1. bare bixbyite In2O3(111), recoil ejection of In from the surface, kick 25° from the outward normal at a random open azimuth to the In atom, which has 5 In-O bonds to the surface and lies 0.87 Å below the highest atom, 1.78 nm² cell at 0 K, one trajectory after a recoil of 17.47 eV: r²SCAN molecular dynamics upward displacement of the In atom at 11.42 fs 0.55 Å, upward displacement of the In atom at 22.16 fs 1.05 Å, upward displacement of the In atom at 33.76 fs 1.55 Å, upward displacement of the In atom at 46.1 fs 2.05 Å, upward displacement of the In atom at 59.28 fs 2.54 Å, upward displacement of the In atom at 73.63 fs 3.03 Å